- triclinic Ca3PtZn3 (No. 2), Hg-for-Zn substitution (9-fold site), 1 of 12 replaced: BEEF-vdW density of states N(E) averaged over approximately EF ± 0.4 eV 0.608 states/eV per atom
- cubic Ti6PdBi (No. 200), Pb-for-Bi substitution, 1 of 4 replaced: r²SCAN density of states N(E) averaged over approximately EF ± 0.4 eV 1.026 states/eV per atom
- Rh3Cu (C2/m), neutral Rh vacancy (site 2 of 3), 32-atom cell: PBEsol density of states N(E) averaged over approximately EF ± 0.4 eV 1.470 states/eV per atom
- Ti2In3 (P4/m), V substituting for Ti, 1 in 12: HSE06 density of states N(E) averaged over approximately EF ± 0.4 eV 0.346 states/eV per atom, spin polarization near the Fermi level -2.76 %, net magnetic moment of the simulation cell (spin only) 0.627 μ_B, maximum site-projected spin moment 2.541 μ_B
- cubic Ba2ScSnO6 (No. 225), In-for-Sn substitution, 1 of 4 replaced: r2SCAN+SOC density of states N(E) averaged over approximately EF ± 0.4 eV 0.747 states/eV per atom
- tetragonal LaScPd6 (No. 123): r²SCAN density of states N(E) averaged over approximately EF ± 0.4 eV 0.407 states/eV per atom
- ScPt6Al (P4/mmm): SOGGA density of states N(E) averaged over approximately EF ± 0.4 eV 0.542 states/eV per atom
- rhombohedral Pt3Au (No. 166), neutral Au vacancy, cell size N_atoms = 36: PBEsol (remark: doubtful: it relaxed to a cell whose proportions differ from the given one's by over 8%) density of states N(E) averaged over approximately EF ± 0.4 eV 1.206 states/eV per atom
- rhombohedral TiTa2NbC3 (No. 160), neutral C vacancy (next to 3 Nb and 3 Ta), cell size N_atoms = 28: BLYP density of states N(E) averaged over approximately EF ± 0.4 eV 0.551 states/eV per atom
- Sr2Ir4SnSb3 (C222), Cd substituting for Sb (5-fold site), 1 in 9: r²SCAN density of states N(E) averaged over approximately EF ± 0.4 eV 0.501 states/eV per atom
- A15 Nb3Te, Mn-for-Nb substitution, 1 of 24 replaced: r²SCAN density of states N(E) averaged over approximately EF ± 0.4 eV 0.524 states/eV per atom, spin polarization near the Fermi level 6.37 %, net magnetic moment of the simulation cell (spin only) 2.552 μ_B, maximum site-projected spin moment 3.476 μ_B
- tetragonal La8GeSe7 (No. 139), P-for-Se substitution (site 2 of 2), 1 of 14 replaced: r²SCAN density of states N(E) averaged over approximately EF ± 0.4 eV 0.505 states/eV per atom